First-principles data

At the DFT (r2SCAN) level, La5PdRu2 [I4/mcm, tetragonal] shows a number of electrons in occupied 5d states per La atom of 2.1, a centroid of the occupied La 5d PDOS (EF = 0) of -1.90 eV, a number of electrons in occupied 4f states per La atom of 0.2, a centroid of the occupied La 4f PDOS (EF = 0) of -1.61 eV, a number of electrons in occupied 4d states per Ru atom of 7.4 and a centroid of the occupied Ru 4d PDOS (EF = 0) of -1.98 eV.

According to r2SCAN+rVV10, Br6LaNa2Rb [R3, rhombohedral] has a number of electrons in occupied 4p states per Rb atom of 6.0, a centre of gravity of the occupied Rb 4p states with respect to the top of the valence band of -8.78 eV, a number of electrons in occupied 5d states per La atom of 1.6, a number of electrons in occupied 4f states per La atom of 0.2, a centre of gravity of the occupied La 4f states with respect to the top of the valence band of -0.56 eV and a number of electrons in occupied 4p states per Br atom of 5.6.

At the DFT (r2SCAN) level, Ga2RuSrZn [P4/mmm, tetragonal] shows a number of electrons in occupied 4p states per Ga atom of 2.3 and a centroid of the occupied Ga 4p PDOS (EF = 0) of -2.84 eV.

At the DFT (r2SCAN) level, Cr3IrN [Pm-3m] shows a number of electrons in occupied 3d states per Cr atom of 4.8, a centroid of the occupied Cr 3d PDOS (EF = 0) of -2.40 eV, a number of electrons in occupied 5d states per Ir atom of 8.0, a centroid of the occupied Ir 5d PDOS (EF = 0) of -2.74 eV, a number of electrons in occupied 2p states per N atom of 4.2 and a centroid of the occupied N 2p PDOS (EF = 0) of -6.33 eV.

According to r2SCAN+rVV10, PdRe2O8 [P-3] has a number of electrons in occupied 4d states per Pd atom of 8.3, a centre of gravity of the occupied Pd 4d states with respect to the top of the valence band of -2.26 eV, a number of electrons in occupied 5d states per Re atom of 3.9, a centre of gravity of the occupied Re 5d states with respect to the top of the valence band of -5.61 eV, a number of electrons in occupied 2p states per O atom of 4.7 and a centre of gravity of the occupied O 2p states with respect to the top of the valence band of -3.60 eV.

According to DFT (r2SCAN), zeolite SSZ-24 (O2Si) has a number of electrons in occupied 3p states per Si atom of 0.9, a centre of gravity of the occupied Si 3p states with respect to the top of the valence band of -4.72 eV, a number of electrons in occupied 2p states per O atom of 5.2 and a centre of gravity of the occupied O 2p states with respect to the top of the valence band of -2.84 eV.

According to DFT (r2SCAN), As4Ni7Y3 [C2/m, monoclinic] has a number of electrons in occupied 4d states per Y atom of 2.3, a centroid of the occupied Y 4d PDOS (EF = 0) of -3.06 eV, a number of electrons in occupied 3d states per Ni atom of 8.9, a centroid of the occupied Ni 3d PDOS (EF = 0) of -1.82 eV, a number of electrons in occupied 4s states per As atom of 1.5 and a centroid of the occupied As 4s PDOS (EF = 0) of -12.14 eV.

According to DFT (r2SCAN), GeNi3 [Fm-3m, cubic] has a number of electrons in occupied 3d states per Ni atom of 8.9, a centroid of the occupied Ni 3d PDOS (EF = 0) of -1.95 eV, a number of electrons in occupied 4s states per Ge atom of 1.4, a centroid of the occupied Ge 4s PDOS (EF = 0) of -10.23 eV, a number of electrons in occupied 4p states per Ge atom of 3.2 and a centroid of the occupied Ge 4p PDOS (EF = 0) of -4.93 eV.

At the r2SCAN+rVV10 level, AgSbSe2 [Cm, monoclinic] shows a number of electrons in occupied 4d states per Ag atom of 9.9, a centroid of the occupied Ag 4d PDOS (EF = 0) of -3.59 eV, a number of electrons in occupied 5s states per Sb atom of 1.8, a centroid of the occupied Sb 5s PDOS (EF = 0) of -9.19 eV, a number of electrons in occupied 5p states per Sb atom of 2.6 and a number of electrons in occupied 4p states per Se atom of 4.6.

At the DFT (r2SCAN) level, Ag2Mg3F8 [C2/m] shows a number of electrons in occupied 4d states per Ag atom of 10, a centre of gravity of the occupied Ag 4d states with respect to the top of the valence band of -0.47 eV, a number of electrons in occupied 2p states per F atom of 5.8 and a centre of gravity of the occupied F 2p states with respect to the top of the valence band of -3.91 eV.

At the DFT (r2SCAN) level, BaLa2Ni [R3m, rhombohedral] shows a number of electrons in occupied 5p states per Ba atom of 6.0, a centroid of the occupied Ba 5p PDOS (EF = 0) of -14.46 eV, a number of electrons in occupied 5d states per La atom of 2.3, a centroid of the occupied La 5d PDOS (EF = 0) of -1.58 eV, a number of electrons in occupied 4f states per La atom of 0.1 and a centroid of the occupied La 4f PDOS (EF = 0) of -1.66 eV.

At the DFT (r2SCAN) level, HoInPt2 [P6_3/mmc, hexagonal] shows a number of electrons in occupied 5d states per Ho atom of 2.0, a centroid of the occupied Ho 5d PDOS (EF = 0) of -2.96 eV, a number of electrons in occupied 5d states per Pt atom of 9.0, a centroid of the occupied Pt 5d PDOS (EF = 0) of -3.30 eV, a number of electrons in occupied 5s states per In atom of 1.2 and a centroid of the occupied In 5s PDOS (EF = 0) of -6.33 eV.

According to r2SCAN+rVV10, C14H20N4S [P2_1, monoclinic] has a number of electrons in occupied 2p states per C atom of 2.8, a centre of gravity of the occupied C 2p states with respect to the top of the valence band of -5.55 eV, a number of electrons in occupied 1s states per H atom of 0.7, a centre of gravity of the occupied H 1s states with respect to the top of the valence band of -5.92 eV, a number of electrons in occupied 2p states per N atom of 3.3 and a centre of gravity of the occupied N 2p states with respect to the top of the valence band of -5.01 eV.

According to DFT (r2SCAN), Al2CePd5 [I4/mmm, tetragonal] has a number of electrons in occupied 5d states per Ce atom of 2.2, a centroid of the occupied Ce 5d PDOS (EF = 0) of -3.04 eV, a number of electrons in occupied 4f states per Ce atom of 1.1, a centroid of the occupied Ce 4f PDOS (EF = 0) of -0.63 eV, a number of electrons in occupied 4d states per Pd atom of 9.3 and a centroid of the occupied Pd 4d PDOS (EF = 0) of -3.51 eV.

According to DFT (r2SCAN), Ru3AlGe2 [Cmmm] has a number of electrons in occupied 4d states per Ru atom of 7.6, a centroid of the occupied Ru 4d PDOS (EF = 0) of -2.52 eV, a number of electrons in occupied 3p states per Al atom of 1.9, a centroid of the occupied Al 3p PDOS (EF = 0) of -4.37 eV, a number of electrons in occupied 4s states per Ge atom of 1.2 and a centroid of the occupied Ge 4s PDOS (EF = 0) of -9.92 eV.

According to DFT (r2SCAN), CrTeS [F-43m] has a number of electrons in occupied 3d states per Cr atom of 4.9, a centroid of the occupied Cr 3d PDOS (EF = 0) of -2.26 eV, a number of electrons in occupied 5s states per Te atom of 1.8, a centroid of the occupied Te 5s PDOS (EF = 0) of -10.99 eV, a number of electrons in occupied 5p states per Te atom of 4.2 and a centroid of the occupied Te 5p PDOS (EF = 0) of -2.56 eV.

At the r2SCAN+rVV10 level, C24H20I2N4O10 [P-1] shows a number of electrons in occupied 2p states per N atom of 3.0, a centre of gravity of the occupied N 2p states with respect to the top of the valence band of -7.07 eV, a number of electrons in occupied 5p states per I atom of 4.9 and a centre of gravity of the occupied I 5p states with respect to the top of the valence band of -1.63 eV.

According to DFT (r2SCAN), Au2La3Y [Pmc2_1, orthorhombic] has a number of electrons in occupied 5d states per Au atom of 9.4 and a centroid of the occupied Au 5d PDOS (EF = 0) of -4.97 eV.

At the DFT (r2SCAN) level, Ba4MnO12Pa3 [Im-3m, cubic] shows a number of electrons in occupied 5f states per Pa atom of 1.8, a centroid of the occupied Pa 5f PDOS (EF = 0) of -4.24 eV, a number of electrons in occupied 2p states per O atom of 4.8 and a centroid of the occupied O 2p PDOS (EF = 0) of -5.55 eV.

According to r2SCAN+rVV10, orthorhombic Br3CsPb has a number of electrons in occupied 5p states per Cs atom of 6.0, a centre of gravity of the occupied Cs 5p states with respect to the top of the valence band of -6.86 eV, a number of electrons in occupied 6s states per Pb atom of 2.0, a centre of gravity of the occupied Pb 6s states with respect to the top of the valence band of -6.35 eV, a number of electrons in occupied 6p states per Pb atom of 1.4 and a number of electrons in occupied 4p states per Br atom of 5.5.

According to DFT (r2SCAN), KSr2NbO5 [Immm] has a number of electrons in occupied 3p states per K atom of 6.0, a centre of gravity of the occupied K 3p states with respect to the top of the valence band of -12.40 eV, a number of electrons in occupied 4d states per Nb atom of 2.5, a centre of gravity of the occupied Nb 4d states with respect to the top of the valence band of -3.30 eV, a number of electrons in occupied 2p states per O atom of 5.1 and a centre of gravity of the occupied O 2p states with respect to the top of the valence band of -1.69 eV.

At the DFT (r2SCAN) level, Ag5Al3 [P1] shows a number of electrons in occupied 4d states per Ag atom of 9.8, a centroid of the occupied Ag 4d PDOS (EF = 0) of -5.64 eV, a number of electrons in occupied 3p states per Al atom of 2.6 and a centroid of the occupied Al 3p PDOS (EF = 0) of -3.97 eV.

According to DFT (r2SCAN), LiO3Ta [P4/mbm, tetragonal] has a number of electrons in occupied 5d states per Ta atom of 2.3, a centre of gravity of the occupied Ta 5d states with respect to the top of the valence band of -3.90 eV, a number of electrons in occupied 2p states per O atom of 5.0 and a centre of gravity of the occupied O 2p states with respect to the top of the valence band of -2.41 eV.

At the DFT (r2SCAN) level, YHfGe4 [Amm2] shows a number of electrons in occupied 4d states per Y atom of 2.2, a centroid of the occupied Y 4d PDOS (EF = 0) of -2.57 eV, a number of electrons in occupied 5d states per Hf atom of 3.2, a centroid of the occupied Hf 5d PDOS (EF = 0) of -2.74 eV, a number of electrons in occupied 4s states per Ge atom of 1.4 and a centroid of the occupied Ge 4s PDOS (EF = 0) of -8.57 eV.